{"compound": "Cs4LiAgV2O8", "space_group": "Cm", "method": "r2SCAN+rVV10", "remark": "doubtful", "orientationally averaged effective hole mass (harmonic average) [m_0]": 8.431}
{"compound": "2H-cadmium iodide", "system": "2D slab, 4 layers", "method": "PBEsol+D3(BJ)", "orientationally averaged effective hole mass (harmonic average) [m_0]": 0.573}
{"compound": "monoclinic Sn₂S₃Se", "space_group": "Pm", "method": "r2SCAN+rVV10", "remark": "doubtful", "orientationally averaged effective hole mass (harmonic average) [m_0]": 0.736}
{"compound": "Be6ZnCdO8", "space_group": "Imm2", "method": "mBJ", "orientationally averaged effective hole mass (harmonic average) [m_0]": 1.775}
{"compound": "orthorhombic InAl₂N₃", "space_group": "Cmc2₁", "method": "DFT-PBE", "orientationally averaged effective hole mass (harmonic average) [m_0]": 0.574}
{"compound": "monoclinic Mg₂Ge₂As₃P", "space_group": "C2", "method": "DFT-PBE", "orientationally averaged effective hole mass (harmonic average) [m_0]": 0.162, "E_mix (ref. MgGeP₂ and MgGeAs₂, both I4̄2d) [meV/atom]": 2.185}
{"compound": "monoclinic Pb₅SnO₆", "space_group": "Pm", "system": "2D slab, 1 layer", "method": "DFT (LDA)", "orientationally averaged effective hole mass (harmonic average) [m_0]": 5.748}
{"compound": "triclinic Cs₈Mg₄SbAs₃I₄", "space_group": "P1", "method": "AM05", "remark": "doubtful", "orientationally averaged effective hole mass (harmonic average) [m_0]": 1.587}
{"compound": "WSSe", "space_group": "Imm2", "system": "sheet, 1 layer", "method": "PBE+D3(BJ)", "orientationally averaged effective hole mass (harmonic average) [m_0]": 0.442}
{"compound": "MgCd2ZnS4", "space_group": "I-4", "method": "GLLB-SC", "orientationally averaged effective hole mass (harmonic average) [m_0]": 0.508}
{"compound": "Hf2SiGeO8", "space_group": "Immm", "method": "DFT-PBE", "orientationally averaged effective hole mass (harmonic average) [m_0]": 1.700, "arithmetic mean of the Voigt and Reuss shear moduli [GPa]": 112.9, "VRH-averaged elastic modulus E [GPa]": 289.8, "Γ-point frequency of the computational cell's topmost phonon branch [cm-1]": 802.8, "E_mix (ref. HfGeO₄ and HfSiO₄, both Cmmm) [meV/atom]": 0.465, "Poisson's ratio (Voigt–Reuss–Hill average)": 0.283}
{"compound": "trigonal Sc₃In₃Ga₂BAl₃N₁₂", "space_group": "P3", "method": "DFT-PBEsol", "orientationally averaged effective hole mass (harmonic average) [m_0]": 0.772, "arithmetic mean of the Voigt and Reuss shear moduli [GPa]": 68.04, "VRH-averaged elastic modulus E [GPa]": 179.9, "Γ-point frequency of the computational cell's topmost phonon branch [cm-1]": 761.1, "E_mix (ref. Sc₃Ga₅BAl₃N₁₂ and Sc₃In₅BAl₃N₁₂, both P31m) [meV/atom]": 8.114, "Poisson's ratio (Voigt–Reuss–Hill average)": 0.322}
{"compound": "rhombohedral CdPSe₃", "space_group": "R3̄", "system": "2D slab, 2 layers", "method": "rev-vdW-DF2", "orientationally averaged effective hole mass (harmonic average) [m_0]": 0.570}
{"compound": "Sc3Ga2AlN6", "space_group": "Cm", "method": "WC", "orientationally averaged effective hole mass (harmonic average) [m_0]": 0.756}
{"compound": "orthorhombic Cs₂Se₃", "space_group": "Cmc2₁", "method": "revTPSS", "orientationally averaged effective hole mass (harmonic average) [m_0]": 2.729}
{"compound": "CdI2-type hafnium diselenide", "system": "2D slab, 2 layers", "method": "DFT (LDA)", "orientationally averaged effective hole mass (harmonic average) [m_0]": 0.167}
{"compound": "SnSi5", "space_group": "P21/m", "method": "WC", "remark": "doubtful: the gap is so narrow that the bands may be inverted", "orientationally averaged effective hole mass (harmonic average) [m_0]": 0.243}
{"compound": "triclinic InGaP₂N₄O₂", "space_group": "P1", "method": "mBJ", "orientationally averaged effective hole mass (harmonic average) [m_0]": 2.286}
{"compound": "tellurite (tellurium dioxide)", "system": "2D slab, 1 layer", "method": "DFT-r2SCAN", "orientationally averaged effective hole mass (harmonic average) [m_0]": 0.690}
{"compound": "orthorhombic MgZr₂O₅", "space_group": "Cmcm", "method": "DFT-PBEsol", "remark": "doubtful", "orientationally averaged effective hole mass (harmonic average) [m_0]": 1.150}
{"compound": "tetragonal Li₄NF", "space_group": "I4₁/a", "method": "PBEsol+D3", "remark": "doubtful", "orientationally averaged effective hole mass (harmonic average) [m_0]": 4.427}
{"compound": "trigonal GeTiO₄", "space_group": "P312", "method": "LDA+U", "orientationally averaged effective hole mass (harmonic average) [m_0]": 2.427}
{"compound": "Hf4TeSe6S", "space_group": "P3m1", "method": "rev-vdW-DF2", "orientationally averaged effective hole mass (harmonic average) [m_0]": 0.249, "E_mix (ref. Hf₂Se₃S and Hf₂TeSe₃, both P3̄m1) [meV/atom]": 0.332}
{"compound": "triclinic arsenic(III) sulfide (As₂S₃)", "space_group": "P1̄", "system": "2D slab, 1 layer", "method": "PBE+D3(BJ)", "orientationally averaged effective hole mass (harmonic average) [m_0]": 1.101}
{"compound": "orthorhombic SnGeSi₂O₈", "space_group": "Immm", "method": "DFT-PBEsol", "orientationally averaged effective hole mass (harmonic average) [m_0]": 1.310, "arithmetic mean of the Voigt and Reuss shear moduli [GPa]": 140.4, "VRH-averaged elastic modulus E [GPa]": 354.4, "Γ-point frequency of the computational cell's topmost phonon branch [cm-1]": 878.0, "E_mix (ref. GeSiO₄ and SnSiO₄, both Cmmm) [meV/atom]": 22.41}
{"compound": "trigonal CaH₂O₂", "space_group": "P3̄m1", "method": "GLLB-SC", "orientationally averaged effective hole mass (harmonic average) [m_0]": 1.681}
{"compound": "orthorhombic GeZnSnO₄", "space_group": "Imma", "method": "optB88-vdW", "orientationally averaged effective hole mass (harmonic average) [m_0]": 1.433}
{"compound": "Ti4N4SO", "space_group": "Cm", "method": "DFT-r2SCAN", "remark": "doubtful", "orientationally averaged effective hole mass (harmonic average) [m_0]": 3.468}
{"compound": "orthorhombic Cs₂SiAsP", "space_group": "Ima2", "method": "PBE+D3(BJ)", "orientationally averaged effective hole mass (harmonic average) [m_0]": 0.662}
{"compound": "3R-WS2", "space_group": "R3m", "system": "sheet, 2 layers", "method": "DFT-PBEsol", "orientationally averaged effective hole mass (harmonic average) [m_0]": 1.014}
{"compound": "orthorhombic Li₂CdSiO₄", "space_group": "C222₁", "method": "revTPSS", "remark": "doubtful", "orientationally averaged effective hole mass (harmonic average) [m_0]": 2.541}
{"compound": "HfZr2TiS4O4", "space_group": "C2", "method": "WC", "orientationally averaged effective hole mass (harmonic average) [m_0]": 0.325}